* BiOCl/MoSe2 heterobilayer: r²SCAN+rVV10 with HSE06 band edges conduction band offset ΔE_c (positive if lower in MoSe2) -0.841 eV
* Pnma CaTiO3(010) on P4bm Ba2TiSi2O8(100): r²SCAN+rVV10 with HSE06 band edges valence band offset ΔE_v (positive if lower in Ba2TiSi2O8) 1.15 eV, conduction band offset ΔE_c (positive if lower in Ba2TiSi2O8) -0.787 eV
* P4/nmm LaOF(101) on F-43m GaAs(111)B, fit 2: r²SCAN+rVV10 with HSE06 band edges valence band offset ΔE_v (positive if lower in GaAs) -3.21 eV, conduction band offset ΔE_c (positive if lower in GaAs) 1.88 eV
* Pmc21 AlGaN2(100) [wurtzite (11-20)] on P4/ncc Sr3SiO5(110): r²SCAN+rVV10 with HSE06 band edges valence band offset ΔE_v (positive if lower in Sr3SiO5) 1.12 eV, conduction band offset ΔE_c (positive if lower in Sr3SiO5) -0.107 eV
* Re/Ge(110) interface: r²SCAN with HSE06 band edges barrier height Φ_Bn 0.388 eV, barrier height Φ_Bp 0.264 eV
* D8m W5Si3(110)/mullite-type Bi2Al4O9(010): r²SCAN+rVV10 minimum distance across the interface d_min 1.75 Å, interface dipole 0.608 eV
* NaCl-type NdS(100)/cubic TiC(100): r²SCAN+rVV10 separation work 1.31 J/m^2, minimum distance across the interface d_min 2.61 Å, ΔΦ (NdS relative to TiC) -2.28 eV
* Pm-3m KMgF3(100) on Fd-3m Si(110), fit 3: r²SCAN+rVV10 with HSE06 band edges valence band offset ΔE_v (positive if lower in Si) -5.32 eV, conduction band offset ΔE_c (positive if lower in Si) 3.36 eV
* orthorhombic AlInN2(100) [wurtzite (11-20)]/cubic CsAu(110) heterostructure: r²SCAN+rVV10 with HSE06 band edges valence band offset ΔE_v (positive if lower in CsAu) -1.24 eV, conduction band offset ΔE_c (positive if lower in CsAu) 0.205 eV
* Ti3SiC2/InAs(001) interface: DFT-r2SCAN interfacial energy -0.768 J/m^2
* orthorhombic Hf3AlN(001) deposited on anosovite-type Ta3N5(001): r²SCAN+rVV10 with HSE06 band edges (remark: this method failed a lab check: a barrier's change between two metals on one substrate) barrier height Φ_Bn -0.0399 eV, barrier height Φ_Bp 2.28 eV
* TaSn [P2_13]: DFT-r2SCAN shear modulus 46.7 GPa, Young's modulus 127 GPa
* F-43m GaN(110) on Amm2 BaTiO3(010): r²SCAN+rVV10 with HSE06 band edges valence band offset ΔE_v (positive if lower in BaTiO3) 1.69 eV, conduction band offset ΔE_c (positive if lower in BaTiO3) 1.18 eV
* Fm-3m K2SiF6(110) on F-43m TiPtSn(110): r²SCAN+rVV10 separation work 0.432 J/m^2, minimum distance across the interface d_min 2.07 Å, interface dipole -1.26 eV
* hcp Er(0001)/face-centered cubic Pt(111): r²SCAN+rVV10 separation work 5.56 J/m^2, minimum distance across the interface d_min 2.55 Å, ΔΦ (Er relative to Pt) -2.59 eV
* Pnma LaFeO3(100) on F-43m AlAs(110): r²SCAN+rVV10 with HSE06 band edges valence band offset ΔE_v (positive if lower in AlAs) -2.57 eV, conduction band offset ΔE_c (positive if lower in AlAs) -0.889 eV
* R-3c PrAlO3(11-20) on I-42d CuInS2(110), fit 2: r²SCAN+rVV10 with HSE06 band edges (remark: 4f levels left out) valence band offset ΔE_v (positive if lower in CuInS2) -2.50 eV, conduction band offset ΔE_c (positive if lower in CuInS2) 1.75 eV
* orthorhombic Ca3GeO(121)/cubic Mg2Sn(110) heterostructure: r²SCAN+rVV10 with HSE06 band edges valence band offset ΔE_v (positive if lower in Mg2Sn) 0.285 eV, conduction band offset ΔE_c (positive if lower in Mg2Sn) 0.854 eV
* cubic Cu3TaSe4(110)/cubic Si(110) heterostructure, fit 2: r²SCAN+rVV10 with HSE06 band edges valence band offset ΔE_v (positive if lower in Si) -0.832 eV, conduction band offset ΔE_c (positive if lower in Si) 0.447 eV
* cubic CsBr(110)/cubic InAs(110) heterostructure: r²SCAN+rVV10 with HSE06 band edges valence band offset ΔE_v (positive if lower in InAs) -2.64 eV, conduction band offset ΔE_c (positive if lower in InAs) 2.64 eV
* HfTiN2 [P4/mmm]: DFT-r2SCAN mean atomic volume 10.7 Å³ per atom
* junction between AlSb0.75P0.25 and AlSb (substrate: AlSb0.75P0.25(001)): HSE06 + spin-orbit coupling conduction band offset ΔE_c (positive if lower in AlSb0.75P0.25) 0.174 eV, valence band offset ΔE_v (positive if lower in AlSb) -0.267 eV, calculated energy gap of AlSb0.75P0.25 1.35 eV, calculated energy gap of AlSb 1.26 eV
* junction between In0.625Ga0.375As0.9375P0.0625 and Ga0.125Al0.875Sb (substrate: GaSb(001)): HSE06 + spin-orbit coupling conduction band offset ΔE_c (positive if lower in In0.625Ga0.375As0.9375P0.0625) 1.29 eV, valence band offset ΔE_v (positive if lower in Ga0.125Al0.875Sb) -0.0771 eV, calculated energy gap of In0.625Ga0.375As0.9375P0.0625 0.180 eV, calculated energy gap of Ga0.125Al0.875Sb 1.39 eV
* F-43m ZnSe(110) on P42/mnm SnO2(100): r²SCAN+rVV10 with HSE06 band edges valence band offset ΔE_v (positive if lower in SnO2) 2.65 eV, conduction band offset ΔE_c (positive if lower in SnO2) 2.14 eV